F6 In1 Pt1 (space group P-1, no. 2) by DFT-r2SCAN => F 2p orbital occupancy per atom 5.5, centroid of the occupied F 2p PDOS (E_VBM = 0) -4.43 eV
Cl3 H2 Tl1 (space group C2/c, no. 15) by DFT-r2SCAN => Tl 6s orbital occupancy per atom 2.0, centroid of the occupied Tl 6s PDOS (E_VBM = 0) -2.68 eV, Tl 6p orbital occupancy per atom 0.6, H 1s orbital occupancy per atom 0.5, centroid of the occupied H 1s PDOS (E_VBM = 0) -5.16 eV, Cl 3p orbital occupancy per atom 5.4
Au1 K3 Se2 (space group R-3c, no. 167) by r2SCAN+rVV10 => K 3p orbital occupancy per atom 6.0, centroid of the occupied K 3p PDOS (E_VBM = 0) -13.36 eV, Au 5d orbital occupancy per atom 9.7, centroid of the occupied Au 5d PDOS (E_VBM = 0) -3.02 eV, Se 4p orbital occupancy per atom 5.1, centroid of the occupied Se 4p PDOS (E_VBM = 0) -1.09 eV
SrPd5 (space group P6/mmm) by DFT-r2SCAN => Pd 4d orbital occupancy per atom 9.4, EF-referenced center of mass of the occupied Pd 4d partial DOS -2.46 eV